PW6B95-D3(BJ)//ωB97X-D3(BJ) run on oxidative addition reaction Ru(CH2CHCHCH2)(CO)2 + SiH2Cl2 → Ru(CH2CHCHCH2)(SiH2Cl)Cl(CO)2 in the gas phase (remark: the same calculation in ωB97M-V missed its lab check on activation energies) finished: enthalpic barrier at 298 K from infinitely separated reactants along the singlet reaction path = -15.1 kJ mol⁻¹
r2SCAN+rVV10 run on pristine Ir(111), Hf atom (in HfI3; bonded to 3 I, and to 3 Ir of the surface) of reacted HfI4 (split into HfI3 (on Ir) and I (on Ir)), surface coverage 0.98 nm⁻² (remark: other products may be lower) finished: Hf-I bond length (min) = 2.90 Å, longest Hf–I bond length = 2.92 Å, d_min(Hf_ads–Ir_surf) = 2.62 Å, maximum Hf–Ir bond distance to the substrate = 2.66 Å, vertical distance above the highest heavy atom of the adsorbate-free surface = 2.1 Å
ωB97M-V//ωB97X-D3(BJ) run on gaseous BEtCl2, name: dichloro(ethyl)borane finished: vertical ionisation energy (VIE) = 11.22 eV, adiabatic ionization energy (AIE) = 10.32 eV
r2SCAN on r2SCAN+rVV10 geometries run on TiSi2O6 in the amorphous state, reaction Ti-O + H2O → Ti-OH + H-O of one molecule with one Ti-O bond, lowest-lying among such bonds considered (remark: the same calculation in r2SCAN+rVV10 missed its lab check on reaction energies; a learned potential made the glass; the search is unsure in glasses with a metal) finished: energy of the product minus that of the free molecule plus the empty glass = -1.42 eV